Simulation summary

[r2SCAN] InGaZnO4 in the amorphous phase, Zn atom (bonded to 4 O; 3.83 Å from the defect) at an O vacancy (charge +2; the missing O was bonded to 2 In and 1 Ga; nearest metals Ga at 2.4 Å, In at 2.5 Å, In at 2.5 Å, Ga at 3.0 Å and Zn at 3.1 Å) (remark: such values missed their lab check; a learned potential made the glass): zinc-67 quadrupolar coupling C_Q = 28.7 MHz, EFG tensor asymmetry = 0.46